Computed values

| crystal | case | theory | remark | harmonic wavenumber of the O–H stretching mode [1/cm] | O–H bond distance [Å] | Bader charge on H [e] |
|---|---|---|---|---|---|---|
| H_i in a-In-W-O (In:W = 14:1) | q = -1, O–H group with O–In = 2.14, 2.26, 2.62 Å and H···O = 1.82 Å to the next O | DFT-r2SCAN | a learned potential made the glass; this method's wavenumbers just missed their lab check | 3547 | 0.974 | 0.60 |
| amorphous SnO2 containing an H_i defect | charge state q = +1, hydroxyl with r(O–Sn) = 2.03, 2.10 Å and r(H···O) = 1.48 Å to the next O | DFT-r2SCAN | a learned potential made the glass; this method's wavenumbers just missed their lab check | 2401 | 1.036 | 0.65 |